Relaxed structures from a DFT study of Zr on Al's site near the interface of amorphous ZrO2 on amorphous Al2O3

They can include metastable forms and reference structures, such as a clean host or a free molecule. Learned potentials proposed many of the starting structures, and made any amorphous part.

A periodic cell (Al103O316Zr81, charge -1), relaxed in HSE06:
500
Lattice="11 11 0 -11 11 0 0 0 23.5601" pbc="T T T"
Al 3.275 7.128 0.082
Al 3.267 18.137 0.099
O 0.703 4.503 0.161
Zr 0.013 6.549 0.171
O 0.701 15.513 0.156
Zr 0.012 17.558 0.172
Zr 1.092 9.46 0.404
Zr -6.384 13.219 0.442
Zr 4.613 13.247 0.436
Zr 1.097 20.465 0.409
O -1.395 3.077 0.531
O 3.722 5.398 0.55
O -3.872 7.287 0.457
O 7.134 7.26 0.497
O -1.401 14.08 0.535
O -8.716 11.146 0.599
O 2.278 11.149 0.584
O 3.719 16.407 0.551
Zr -2.88 12.776 0.839
Zr 8.117 12.788 0.824
Zr 4.471 9.98 1.039
O -0.906 8.27 1.06
Zr -2.954 8.926 1.073
Zr 8.042 8.915 1.06
Zr -6.525 9.969 1.079
O -0.905 19.279 1.057
O 1.663 7.543 1.249
O 1.663 18.55 1.26
O -6.633 7.748 1.441
O 4.371 7.744 1.42
O -2.407 10.932 1.403
O 8.582 10.942 1.407
O -3.603 5.002 1.596
O -3.602 15.978 1.617
O 0.857 1.95 1.691
O 6.304 9.811 1.725
O 0.852 12.952 1.682
O -4.691 9.81 1.763
Zr -5.698 5.752 1.916
Zr 5.302 5.75 1.918
O -6.664 12.038 2.004
O 4.336 12.053 1.988
O -6.026 14.629 2.009
O 4.974 14.648 2.018
O -0.776 5.849 2.106
O -0.769 16.86 2.103
Zr -0.002 3.818 2.188
Zr -0.004 14.823 2.182
O 0.741 9.785 2.391
O 0.738 20.795 2.394
O -4.057 12.585 2.578
O 6.938 12.602 2.568
O -7.706 9.839 2.705
O 3.299 9.844 2.661
Zr -8.941 11.575 2.783
Zr 2.067 11.579 2.764
Zr -0.391 8.024 3.076
O -2.524 8.918 3.112
O 8.479 8.93 3.107
O 1.577 15.313 3.136
Zr -0.388 19.033 3.076
O 1.566 4.308 3.158
Zr 2.938 7.897 3.208
Zr 2.946 18.895 3.249
Zr -2.759 5.307 3.415
O 3.887 6.098 3.362
O -4.384 6.674 3.378
O 6.612 6.67 3.388
Zr 7.398 10.772 3.43
Zr -2.762 16.313 3.435
O 3.897 17.098 3.378
Zr -3.599 10.759 3.481
O -1.54 3.581 3.563
Zr -5.826 13.351 3.601
Zr 5.168 13.354 3.603
O -1.531 14.591 3.567
O 1.217 7.07 3.9
O 1.224 18.067 3.907
O -7.721 12.567 4.121
O 3.269 12.588 4.097
O -1.929 11.705 4.167
O 9.042 11.689 4.202
O -4.071 14.882 4.225
O 6.926 14.896 4.222
O -1.649 6.913 4.379
O -4.964 9.524 4.449
O 6.069 9.557 4.435
O -1.635 17.925 4.381
O -10.034 11.705 4.483
O 0.981 11.694 4.468
Zr 2.681 4.96 4.666
O -6.583 14.883 4.695
O 4.409 14.872 4.723
Zr 2.675 15.949 4.654
Zr -3.56 7.916 4.862
Zr 7.45 7.937 4.87
O -0.152 8.919 4.974
Zr -2.645 13.462 5.007
Zr 8.337 13.468 5.018
O -0.126 19.93 4.972
O -7.565 8.359 5.123
O 3.447 8.389 5.054
O -4.5 12.373 5.096
O 6.48 12.412 5.105
Zr -0.614 10.805 5.514
Zr 10.368 10.797 5.541
O -2.579 9.67 5.608
O 1.852 3.361 5.703
O -3.506 5.946 5.707
O 8.463 9.612 5.67
O 1.827 14.362 5.681
O -3.481 16.937 5.692
Zr -8.683 12.357 5.982
Zr 2.322 12.361 5.975
Zr -5.185 15.737 6.008
Zr 5.815 15.714 6.032
Zr -0.105 7.116 6.075
Zr -6.235 9.399 6.135
Zr 4.753 9.416 6.106
Zr -0.092 18.119 6.074
O 1.598 5.904 6.172
O 4.134 11.386 6.221
O 1.613 16.901 6.176
O -1.014 1.892 6.282
O -0.797 5.142 6.297
O -6.871 11.356 6.259
O -0.992 12.875 6.27
O -0.77 16.132 6.284
O 4.143 5.868 6.444
O 4.154 16.877 6.454
O -4.499 8.279 6.637
O 6.472 8.277 6.618
O -3.268 3.441 6.691
O -3.233 14.421 6.684
O -9.744 10.827 6.779
O 1.263 10.836 6.774
Zr 0.729 4.09 7.238
O -6.105 14.198 7.163
O 4.883 14.224 7.229
Zr 0.758 15.093 7.243
Zr -5.273 12.344 7.425
Zr 5.711 12.36 7.448
Zr -2.501 5.219 7.526
O 1.067 8.053 7.454
Zr -3.197 9.672 7.549
O -1.104 10.405 7.542
Zr -2.477 16.193 7.509
O 1.099 19.064 7.463
O -1.632 7.278 7.624
Zr 7.763 9.669 7.589
O 9.884 10.425 7.583
O -3.235 11.766 7.639
O -1.578 18.249 7.611
Zr 2.85 6.868 7.729
O 7.748 11.778 7.674
Zr 2.873 17.861 7.702
O 1.508 2.259 7.936
O -7.232 8.69 7.948
O 3.704 8.72 7.861
O -5.192 10.303 7.898
O 5.783 10.32 7.855
O 1.575 13.28 7.927
O -4.567 5.227 8
O -4.549 16.204 7.975
Zr -1.482 1.596 8.271
Zr -1.47 12.575 8.256
O -0.996 3.709 8.419
Zr 0.711 9.849 8.45
O -0.968 14.68 8.392
O 1.521 5.398 8.539
Zr 0.693 20.861 8.455
O 1.571 16.415 8.557
O -7.065 11.924 8.834
O 3.951 11.923 8.782
Zr -5.897 15.13 9.027
Zr 5.139 15.145 9.104
O -4.861 13.267 9.188
O 6.147 13.305 9.242
O 4.1 5.955 9.404
O 8.305 9.113 9.44
O -2.388 5.565 9.548
O -2.622 9.243 9.454
Zr -6.716 9.996 9.514
Zr 4.271 9.955 9.492
O -0.097 11.635 9.519
O -2.318 16.546 9.528
O 4.115 17.009 9.451
O -0.113 0.672 9.559
O 3.203 3.578 9.753
O -8.843 10.389 9.81
O 2.175 10.364 9.803
Zr -8.733 12.747 9.784
Zr 2.381 12.781 9.758
O 3.24 14.638 9.799
Zr -1.535 7.425 9.899
O 5.68 8.424 9.867
Zr -1.5 18.418 9.855
O 0.041 8.692 10.041
O 0.064 19.692 10.044
O -2.1 2.222 10.117
O 2.269 7.385 10.129
O -5.209 8.454 10.148
O -2.031 13.193 10.13
O 2.318 18.394 10.27
Zr 2.209 5.345 10.465
Zr 2.126 16.345 10.516
Zr -1.379 4.081 10.632
O 5.778 10.824 10.638
O -5.186 10.866 10.631
O 0.85 14.699 10.607
Zr -1.316 15.047 10.605
O 0.812 3.809 10.67
O -5.382 14.849 10.967
O -0.414 6.1 11.123
Zr 4.652 7.215 11.108
Zr -6.506 7.252 11.069
Zr -3.708 9.588 11.145
Zr -5.324 12.782 11.118
O 5.707 14.94 11.076
O -0.236 17.038 11.052
Zr 7.077 9.338 11.184
Zr 5.901 12.733 11.173
O -7.328 9.103 11.433
O -7.262 12.521 11.435
O 3.902 12.572 11.415
Zr 1.6 8.905 11.5
O 3.668 9.054 11.456
Zr -0.809 11.838 11.467
Zr 10.063 11.862 11.495
Zr 1.562 19.978 11.536
O -2.568 7.835 11.563
O -2.467 18.761 11.561
O 1.29 1.478 11.717
O 1.411 12.43 11.654
O -2.825 11.366 11.889
O 8.043 11.532 11.936
O 6.015 6.021 12.025
O -2.636 15.474 12.123
O -2.728 4.486 12.187
O 3.189 5.994 12.195
O -4.827 6.522 12.207
O 3.312 16.913 12.211
O -0.827 2.738 12.252
Al -4.465 4.785 12.318
O 0 10.136 12.281
O -0.726 13.7 12.28
Al 0.986 14.118 12.316
Al -4.384 15.299 12.332
O -0.074 21.135 12.285
Al 0.873 3.2 12.358
Al 2.854 12.204 12.835
O -4.383 13.418 12.797
Al -0.078 17.239 12.828
Al -0.224 6.3 12.879
Al -8.263 12.258 12.89
O 1.131 7.481 13.018
O 1.22 18.47 12.984
Al -3.445 7.335 13.092
O -4.023 9.089 13.116
O 6.446 13.229 13.075
O 0.88 15.76 13.121
Zr -3.675 18.116 13.069
O 0.643 4.793 13.258
O 7.136 9.192 13.307
O -8.895 10.486 13.351
O 2.131 10.54 13.425
O 2.209 2.921 13.529
Al -2.944 12.427 13.472
O 2.272 13.821 13.546
Al 8.066 12.384 13.579
O -1.892 6.365 13.711
O -1.594 17.178 13.749
Al 2.74 6.652 13.808
O 4.307 11.628 13.826
O -1.219 11.746 13.839
Al 2.793 17.606 13.8
O -6.789 11.707 13.884
O 9.78 11.761 13.855
Al 0.336 10.709 14.044
Al 0.29 21.689 14.035
Al -2.572 4.598 14.148
O -4.361 4.685 14.097
O -7.411 8.205 14.141
O -4.161 15.886 14.056
Al -2.381 15.586 14.18
O 3.481 8.256 14.261
Al -7.457 10.021 14.379
O -2.33 2.87 14.483
Al 3.556 10.075 14.466
Al 5.603 12.576 14.478
O -2.355 13.845 14.468
O 4.456 5.985 14.645
O -4.012 11.492 14.594
O 4.389 16.913 14.742
Al 1.537 4.084 14.844
Al -4.109 9.7 14.767
O 7.012 11.529 14.83
Al 1.53 15.084 14.788
O -4.205 7.391 14.909
Al 6.861 9.748 14.932
Al -5.544 12.331 14.937
O 0.836 1.196 15.061
Al -0.777 2.144 15.095
O 6.673 7.393 15.147
O 0.811 12.23 15.1
Al -0.795 13.129 15.055
Al -6.057 7.588 15.2
O 1.934 16.845 15.227
O 2.015 5.816 15.262
Al 4.826 7.635 15.309
Al 5.419 15.658 15.347
Al -5.453 15.793 15.266
O -5.796 9.584 15.374
O -0.164 9.682 15.406
O -5.682 14.034 15.443
O -0.212 14.902 15.406
O -0.211 20.668 15.396
O -0.147 3.837 15.531
O 5.159 9.547 15.522
O 5.186 13.864 15.63
O -2.756 9.239 15.806
O -8.036 10.697 15.928
O -2.551 5.249 15.992
O 8.204 9.22 15.957
O 3.072 10.883 15.978
O -2.568 16.263 16.038
Al -2.774 7.352 16.08
O 2.396 3.139 16.163
Al -8.834 12.291 16.214
Al 2.153 12.387 16.223
O 2.333 14.233 16.173
Al -2.829 18.39 16.225
O -1.003 7.116 16.386
Al -1.651 10.463 16.517
O -1.377 12.263 16.497
O 9.63 12.255 16.516
O -1.053 18.14 16.471
Al -0.744 5.207 16.622
Al 9.328 10.465 16.575
Al -0.787 16.228 16.611
Al 0.065 8.49 16.691
O -5.818 11.939 16.742
Al 0.05 19.503 16.692
O -6.575 7.564 16.879
Al 2.288 6.259 17.01
O 4.242 7.353 16.956
Al 2.17 17.242 16.966
Al -6.639 10.306 17.053
O -5.141 15.879 17.103
O 5.876 15.948 17.082
Al 4.343 10.36 17.203
Al -5.494 13.629 17.215
O 1.625 18.931 17.325
O 1.618 7.932 17.354
Al 5.49 13.45 17.383
Al -3.346 4.677 17.513
O 0.727 5.519 17.548
O 5.289 11.778 17.549
O -3.749 13.871 17.548
O 0.676 16.504 17.546
O 7.239 13.881 17.558
Al -3.338 15.688 17.563
O -3.6 7.246 17.687
O -0.654 9.739 17.817
O -2.981 11.026 17.818
Al -2.475 12.697 17.764
Al 8.507 12.692 17.768
O -3.681 18.161 17.779
O -0.621 20.753 17.825
O 8.031 11.017 17.859
O -8.512 12.498 17.925
O 2.456 12.586 17.934
Al 2.524 3.345 17.955
Al -5.308 7.782 18.034
Al 2.517 14.425 17.961
O 3.186 16.248 18.022
O -1.412 4.383 18.122
O 3.181 5.127 18.079
Al 5.573 7.638 18.073
O -1.433 15.38 18.133
O 5.53 9.366 18.226
O -5.367 9.558 18.154
O -7.94 10.072 18.384
O 2.957 10.096 18.395
O -6.578 14.123 18.565
O 4.366 14.237 18.586
Al 4.89 16.079 18.618
Al 4.875 4.969 18.664
Al 2.129 8.673 18.884
Al 6.886 10.258 18.92
Al 2.172 19.666 18.856
Al -3.979 10.235 18.979
O 1.148 3.522 19.125
Al 0.155 5.043 19.219
O -3.382 5.136 19.247
O 1.161 14.58 19.153
Al 0.12 16.064 19.24
O -1.879 2.08 19.342
O -1.885 13.08 19.347
O -3.391 16.123 19.304
O 5.252 6.567 19.402
O -5.655 6.68 19.352
Al -0.311 10.398 19.43
Al 2.662 11.536 19.44
Al -0.307 21.387 19.444
Al -2.983 6.945 19.468
Al -8.329 11.489 19.454
Al -2.995 17.97 19.512
O -1.256 6.843 19.678
O -3.327 8.817 19.75
O 7.66 8.87 19.73
O -1.264 17.855 19.699
Al -2.19 3.857 19.789
O 0.665 8.996 19.843
O -10.141 11.633 19.759
O 0.839 11.662 19.752
Al -2.198 14.85 19.814
O 0.701 19.991 19.82
O 1.135 6.239 20.162
O 3.03 7.941 20.184
O 1.126 17.248 20.164
O 3.042 18.927 20.174
O -4.314 11.447 20.282
O 6.68 11.436 20.302
Al 0.981 2.31 20.403
Al 0.988 13.337 20.406
O 5.307 15.497 20.422
O -8.261 13 20.453
O 2.738 13.025 20.466
O -5.685 15.414 20.461
Al 0.016 7.547 20.608
O -1.576 10.8 20.568
O 9.45 10.807 20.59
Al -7.047 14.208 20.617
Al 3.959 14.253 20.562
Al 0.026 18.568 20.608
Al -2.752 12.303 20.739
Al 8.244 12.295 20.724
O -0.741 4.23 20.753
O -7.273 10.631 20.773
O 3.719 10.652 20.756
O -0.75 15.238 20.763
Al 2.689 6.315 21.021
Al 2.68 17.321 21.023
O -3.183 14.051 21.083
O 7.806 14.063 21.052
Al -5.299 6.101 21.184
Al 5.691 6.072 21.198
O -3.729 6.931 21.193
O -3.778 17.977 21.188
O 2.958 4.521 21.356
Al 7.213 8.714 21.427
Al -7.055 8.876 21.408
Al 3.929 8.904 21.4
Al 5.237 11.308 21.445
O 2.959 15.539 21.352
Al -3.764 8.655 21.462
Al -5.745 11.27 21.462
O -5.957 13.213 21.619
O 5.042 13.261 21.584
O -5.346 9.36 21.679
O 5.626 9.379 21.71
O -6.697 6.962 21.946
Al -4.643 14.45 21.877
Al 6.358 14.47 21.864
O 4.294 6.945 21.95
O 0.436 2.405 22.112
O 0.428 13.413 22.113
O 0.047 8.046 22.312
Al -1.499 10.637 22.328
Al 9.498 10.647 22.341
O 0.054 19.065 22.312
O -2.557 12.02 22.499
O 8.443 12.036 22.493
Al -0.677 3.844 22.574
O -4.656 5.075 22.602
O -2.609 9.304 22.604
O 8.373 9.316 22.603
Al -0.681 14.848 22.582
O -4.632 16.065 22.601
O 1.926 6.337 22.663
O 1.927 17.351 22.667
O -1.612 5.483 22.961
O -1.612 16.489 22.966
Al 2.464 4.539 23.125
O -7.895 8.929 23.066
O 3.094 8.93 23.056
O 0.037 10.942 23.075
Al 2.463 15.547 23.12
O 0.034 21.951 23.097
O -5.939 11.325 23.236
O 5.039 11.367 23.216
O 2.75 2.767 23.446
O 2.743 13.778 23.447
Al 1.241 1.533 23.521
Al -3.285 5.714 23.525
Al 1.243 12.538 23.512
O -4.447 13.679 23.524
O 6.553 13.693 23.511
Al -3.277 16.692 23.555
